At the HISS level, H_i in a-In-W-Zn-O (In:W:Zn = 3:1:2) (155-atom model no. 4, EF = E_CBM, chemical potential from ½H₂) (remark: a learned potential made the glass; the activation energy is too high, to judge by measurements on In-Ga-Zn oxides) shows an E_f + Em (lowest formation energy, long-range migration barrier), q = +1 of 0.95 eV.
According to DD-PBE0, hydrogen interstitial (H_i) in amorphous In-Mg oxide with In:Mg = 5:1 (145-atom model no. 1, EF = E_CBM, chemical potential from ½H₂) (remark: a learned potential made the glass; the activation energy is too high, to judge by measurements on In-Ga-Zn oxides) has an E_f + Em (lowest formation energy, long-range migration barrier), q = +1 of 0.21 eV.
According to HSE06 (relaxed in HSE06), interstitial H in amorphous InGaZnO4 of low density (4.75 g/cm³) (mean over samples, Fermi level at the conduction band minimum, against ½H2) (remark: a learned potential made the glass; the activation energy is too high, to judge by measurements) has an E_f + Em (lowest formation energy, long-range migration barrier), q = +1 of 0.52 eV.
At the HSE06 (relaxed in HSE06) level, H_i in a-In-Ga-Zn-O (In:Ga:Zn = 1:4:1) (174-atom model no. 6, EF = E_CBM, chemical potential from ½H₂) (remark: a learned potential made the glass; the activation energy is too high, to judge by measurements) shows an E_f + Em (lowest formation energy, long-range migration barrier), q = +1 of 0.70 eV.
At the DD-PBE0 level, H_i in a-In-Sn-Zn-O (In:Sn:Zn = 1:1:1) (150-atom model no. 2, EF = E_CBM, chemical potential from ½H₂) (remark: a learned potential made the glass; the activation energy is too high, to judge by measurements on In-Ga-Zn oxides) shows an E_f + Em (lowest formation energy, long-range migration barrier), q = +1 of 0.20 eV.
At the HSE06 (relaxed in HSE06) level, hydrogen interstitial (H_i) in amorphous In-Ga oxide with In:Ga = 3:1 (180-atom model no. 8, EF = E_CBM, chemical potential from ½H₂) (remark: a learned potential made the glass; the activation energy is too high, to judge by measurements) shows an E_f + Em (lowest formation energy, long-range migration barrier), q = +1 of -0.11 eV.
At the HSE06 (relaxed in HSE06) level, hydrogen interstitial (H_i) in amorphous In-Si oxide with In:Si = 5:1 (155-atom model no. 3, EF = E_CBM, chemical potential from ½H₂) (remark: a learned potential made the glass; the activation energy is too high, to judge by measurements on In-Ga-Zn oxides) shows an E_f + Em (lowest formation energy, long-range migration barrier), q = +1 of 0.18 eV.
According to HSE06 (relaxed in HSE06), hydrogen interstitial (H_i) in amorphous In-Zn oxide with In:Zn = 1:5 (150-atom model no. 4, EF = E_CBM, chemical potential from ½H₂) (remark: a learned potential made the glass; the activation energy is too high, to judge by measurements) has an E_f + Em (lowest formation energy, long-range migration barrier), q = +1 of -0.02 eV.
According to HSE06 hybrid DFT, H_i in a-In-Ga-Zn-O (In:Ga:Zn = 10:1:1) (177-atom model no. 5, EF = E_CBM, chemical potential from ½H₂) (remark: a learned potential made the glass; the activation energy is too high, to judge by measurements) has an E_f + Em (lowest formation energy, long-range migration barrier), q = +1 of -0.39 eV.
At the HSE06 (relaxed in HSE06) level, H_i in a-In-Ga-Zn-O (In:Ga:Zn = 2:2:1) (168-atom model no. 2, EF = E_CBM, chemical potential from ½H₂) (remark: a learned potential made the glass; the activation energy is too high, to judge by measurements) shows an E_f + Em (lowest formation energy, long-range migration barrier), q = +1 of 0.20 eV.